First-principles data

| Crystal | System | Functional | Remark | Electron affinity χ [eV] |
|---|---|---|---|---|
| ZrSSe | sheet | LDA | doubtful | 5.37 |
| molybdenum(IV) selenide (MoSe₂) | 2D sheet, two layers, turned 180°, Se over a hollow | r2SCAN+rVV10 | - | 4.00 |
| MoSeTe | sheet, two layers, turned 180°, Se over Te | LDA | doubtful | 3.68 |
| PtS2 | sheet, two layers, parallel, S over Pt | r2SCAN | - | 4.81 |
| indium(II) selenide (InSe) | 2D sheet, two layers, turned 180°, Se over Se | r2SCAN+rVV10 | - | 4.37 |
| nickelous bromide (NiBr₂) | 2D sheet, two layers, turned 180°, Br over Br | LDA | - | 5.54 |
| GeSc₂Se₂Te₂ | 2D sheet, two layers, turned 180°, Se over Te | rev-vdW-DF2 | doubtful | 5.37 |
| Bi₂SeTe₂ | 2D sheet, two layers, turned 180°, Te over Te | LDA | doubtful | 5.23 |